Calculated properties

Task: estimate the r2SCAN on HSE06 geometries result for the Hf-vacancy pair (Hf(Al)–V(Al)) in wurtzite AlN (space group P6_3mc, hexagonal) (charge +1, spin 3/2, about Cs symmetry, nucleus: Al with 4 N at 1.85 to 1.89 Å, 3.82 Å from the atom with the most spin, mean of 2 alike) (remark: the ground state is unsure).
Answer: ²⁷Al quadrupolar coupling constant -5.63 MHz and net spin within the atom's Voronoi cell -0.002 electrons